Calculated properties

At the PBEsol ΔSCF on r2SCAN geometries level, an O atom (bonded to 1 W at 1.96 Å and 2 Zr at 2.07 to 2.14 Å; 1.9 Å into the orthorhombic Hf0.5Zr0.5O2 from the electrode's outer plane that the polarization points away from) in a stack of slab of orthorhombic Hf0.5Zr0.5O2 between the (001) faces of two tungsten electrodes (remark: atoms' shifts narrowly missed their lab check; one small model of the interface; the oxide's binding energies are probably too high) shows an O 1s BE (vs. E_F, calibrated to one measured line) of 530.88 eV. At the HSE06 ΔSCF on r2SCAN+rVV10 geometries level, a surface O atom (bonded to Ga, Zn and In, and to Ga of the adsorbate; 1.7 Å below the adsorbate-free surface's top heavy atom) beside intact adsorbed GaCl3 on bare a-InGaZnO4 (coverage 0.86 per nm²) (remark: its lab check passed, but had no case like this; one small patch, and a learned potential made the glass; partly dissociated, with a bond stretched by over 18%) shows an E_B(O 1s) (adsorbate-free surface E_vac = 0, calibrated to one experimental line) of 536.74 eV and an O 1s CLS relative to the substrate component of 0.69 eV. According to r2SCAN ΔSCF on r2SCAN+rVV10 geometries, a surface O atom (bonded to H and Si, and to P of the adsorbate; donating an H bond to O; level with the adsorbate-free surface's top heavy atom) beside intact adsorbed PF5 on α-cristobalite SiO2(101) slab with single (Q3) silanols at a coverage of 4.9 nm⁻² (coverage 0.61 per nm²) (remark: its lab check passed, but had no case like this; at best metastable, as a reacted form is lower) has an E_B(O 1s) (adsorbate-free surface E_vac = 0, calibrated to one experimental line) of 539.87 eV, an O 1s CLS relative to the substrate component of 1.89 eV, an initial-state term of ΔE_B(O 1s) relative to the substrate line of 1.68 eV and a relaxation contribution to the O 1s chemical shift with respect to the substrate peak of 0.21 eV. According to HSE06 ΔSCF on r2SCAN+rVV10 geometries, a surface O atom (bonded to 2 Hf, and to C of the adsorbate; 1.8 Å below the adsorbate-free surface's top heavy atom) beside reacted CH2 (turned into CH3 (with H from the slab, on O)) on a-HfO2 (6.7 OH/nm²) (coverage 0.84 per nm²) (remark: its lab check passed, but had no case like this; one small patch, and a learned potential made the glass; other products may be lower) has an E_B(O 1s) (adsorbate-free surface E_vac = 0, calibrated to one experimental line) of 535.91 eV and an O 1s CLS relative to the substrate component of 1.56 eV. According to PBEsol ΔSCF on r2SCAN+rVV10 geometries, an O atom (bonded to H and C; donating an H bond to O) of intact adsorbed acetic acid on Mo(110)-(2×1)-O (θ = 1/2, 3-fold hollow sites) (coverage 0.89 per nm²) has an O 1s BE (vs. E_F, one-point calibration to experiment) of 533.39 eV. At the r2SCAN ΔSCF on r2SCAN+rVV10 geometries level, a surface O atom (bonded to 2 Al, and to Si of the adsorbate; accepting an H bond from O; 0.1 Å above the adsorbate-free surface's top heavy atom) beside the adsorbed product of the step O-H* + SiH2(NEt2)2 → O-SiH2(NEt2)* + HNEt2 on hydroxylated α-Al2O3(0001) surface with 15.3 bridging OH groups per nm² (coverage 0.73 per nm²) (remark: its lab check passed, but had no case like this; the product may have lower forms) shows an E_B(O 1s) (adsorbate-free surface E_vac = 0, calibrated to one experimental line) of 535.17 eV, an O 1s CLS relative to the substrate component of 0.93 eV, an initial-state term of ΔE_B(O 1s) relative to the substrate line of 0.65 eV and a relaxation contribution to the O 1s chemical shift with respect to the substrate peak of 0.28 eV. At the r2SCAN ΔSCF on r2SCAN+rVV10 geometries level, a surface O atom (bonded to H and 2 Zr; level with the surface's top heavy atom; one of 3 alike) of hydroxylated monoclinic ZrO2(-111) surface (4.5 bridging OH/nm²) (remark: its lab check passed, but had no case like this) shows an E_B(O 1s) (E_vac = 0, calibrated to one experimental line) of 535.68 eV, an O 1s CLS relative to the substrate component of 1.02 eV, an initial-state term of ΔE_B(O 1s) relative to the substrate line of 0.07 eV and a relaxation contribution to the O 1s chemical shift with respect to the substrate peak of 0.95 eV. At the r2SCAN ΔSCF on r2SCAN+rVV10 geometries level, an O atom (in ClMoO2; bonded to Mo, and to In of the surface; one of 2 alike) of reacted MoO2Cl2 (split into ClMoO2 (on In and O) and Cl (on In)) on In2O3(111) (bixbyite, clean surface) (coverage 0.56 per nm²) (remark: its lab check passed, but had no case like this; other products may be lower) shows an E_B(O 1s) (adsorbate-free surface E_vac = 0, calibrated to one experimental line) of 536.48 eV, an O 1s CLS relative to the substrate component of 1.54 eV, an initial-state term of ΔE_B(O 1s) relative to the substrate line of 1.28 eV and a relaxation contribution to the O 1s chemical shift with respect to the substrate peak of 0.26 eV. At the r2SCAN ΔSCF on r2SCAN+rVV10 geometries level, a surface O atom (bonded to 2 Ti, and to Hf of the adsorbate; level with the adsorbate-free surface's top heavy atom; one of 2 alike) beside the adsorbed product of the step HfCl3* → HfCl2* + Cl* (earlier: HfCl4 dissociates at its bond to Cl) on bare anatase TiO2(101) (coverage 0.86 per nm²) (remark: its lab check passed, but had no case like this; the product may have lower forms) shows an E_B(O 1s) (adsorbate-free surface E_vac = 0, calibrated to one experimental line) of 536.06 eV, an O 1s CLS relative to the substrate component of 0.48 eV, an initial-state term of ΔE_B(O 1s) relative to the substrate line of 0.18 eV and a relaxation contribution to the O 1s chemical shift with respect to the substrate peak of 0.30 eV. According to RPBE ΔSCF on r2SCAN+rVV10 geometries, an O atom (bonded to N, and to W of the surface) of intact adsorbed NO on bare W(110) surface (coverage 0.88 per nm²) (remark: its lab check passed, but had no case like this; at best metastable, as a reacted form is lower) has an O 1s BE (vs. E_F, one-point calibration to experiment) of 530.83 eV. According to RPBE ΔSCF on r2SCAN+rVV10 geometries, an O atom (in Cl3MoO; bonded to Mo, and to Al of the surface) of reacted MoOCl4 (split into Cl3MoO (on Al and Ru) and Cl (on Al and Ru)) on bare RuAl(110) (coverage 1.00 per nm²) (remark: its lab check passed, but had no case like this; other products may be lower) has an O 1s BE (vs. E_F, one-point calibration to experiment) of 530.00 eV. According to RPBE ΔSCF on r2SCAN+rVV10 geometries, an O atom (bonded to H and C) of gaseous pivalic acid (tBuCOOH) (isolated molecule) has an E_B(O 1s) (E_vac = 0, calibrated to one experimental line) of 539.68 eV and an O 1s core-level shift with respect to O bound to 2 H atoms in gaseous H2O of -0.22 eV.